DFT-HSE06 run on NbSr2N3 (space group Cmc21) finished: electronic permittivity = 4.87, refractive index = 2.21, birefringence = 0.035, reflectance below the gap = 0.142, electronic polarisability = 15.2 Å³ per formula unit
r2SCAN+U and HSE06 run on CsK2Fe3P4O14Cl (space group P-1) finished: electronic permittivity = 2.63, ionic permittivity = 5.80, refractive index = 1.62, birefringence = 0.052, reflectance below the gap = 0.056, electronic polarisability = 31.5 Å³ per formula unit
DFT-HSE06 run on LiFe2F6 (space group P42nm) finished: electronic permittivity = 2.53, refractive index = 1.59, birefringence = 0.098, reflectance below the gap = 0.052, electronic polarisability = 8.16 Å³ per formula unit
r2SCAN+U and HSE06 run on MnOF (space group C2/m) finished: electronic permittivity = 4.09, ionic permittivity = 5.57, refractive index = 2.02, birefringence = 0.601, reflectance below the gap = 0.115, electronic polarisability = 4.05 Å³ per formula unit
DFT-HSE06 run on CeH2CP2O6 (space group C2/m) finished: electronic permittivity = 3.41, refractive index = 1.85, birefringence = 0.159, reflectance below the gap = 0.088, electronic polarisability = 15.1 Å³ per formula unit
DFT-HSE06 run on HfBi2CaO6 (space group R3) finished: electronic permittivity = 4.74, refractive index = 2.18, birefringence = 0.049, reflectance below the gap = 0.137, electronic polarisability = 19.9 Å³ per formula unit
DFT-HSE06 run on MgSrB2O5 (space group P21/c) finished: electronic permittivity = 2.70, refractive index = 1.64, birefringence = 0.081, reflectance below the gap = 0.059, electronic polarisability = 8.73 Å³ per formula unit
PBEsol+U run on Cu3Sr2O4Cl2 (space group I4/mmm) finished: electronic permittivity = 4.93, ionic permittivity = 5.68, refractive index = 2.22, birefringence = 0.570, reflectance below the gap = 0.143, electronic polarisability = 25.0 Å³ per formula unit
DFT-r2SCAN run on Ge3P4 (space group P-43m) finished: electronic permittivity = 14.1, ionic permittivity = 1.58, refractive index = 3.75, birefringence = 0.000, reflectance below the gap = 0.335, electronic polarisability = 27.7 Å³ per formula unit
DFT-HSE06 run on La2Ni2O5 (space group P42/m) finished: electronic permittivity = 4.88, refractive index = 2.21, birefringence = 0.148, reflectance below the gap = 0.142, electronic polarisability = 15.9 Å³ per formula unit
r2SCAN and r2SCAN+rVV10 run on Y2Te2S (space group Ibam) finished: electronic permittivity = 8.41, ionic permittivity = 11.4, refractive index = 2.90, birefringence = 0.145, reflectance below the gap = 0.237, electronic polarisability = 24.8 Å³ per formula unit
DFT-HSE06 run on Hg2SnSe4 (space group I-4) finished: electronic permittivity = 8.50, refractive index = 2.92, birefringence = 0.042, reflectance below the gap = 0.239, electronic polarisability = 33.6 Å³ per formula unit